Calculated properties

DFT (PBEsol) predicts that rhombohedral CuSiSr2 [R3m] has a density of states within about 0.4 eV of the Fermi energy of 0.684 states/eV per atom.
WC predicts that the (101) surface plane of L10 RhV (4.3 Å thin film) (remark: doubtful: it includes the strain energy of another functional's geometry) has a surface energy of 2.43 J/m^2.
DFT-LDA predicts that an isolated sheet of rhombohedral Mn3RhTe8 [R-3m] (1 monolayer) (remark: doubtful: it includes the strain energy of another functional's geometry) has a formation energy of -0.03 eV/atom.
DFT (r2SCAN) predicts that the (11-20) surface plane of rhombohedral CdHg3MgS5 [R3m] (8.3 Å thin film) has an ionization potential (IP) of 6.06 eV.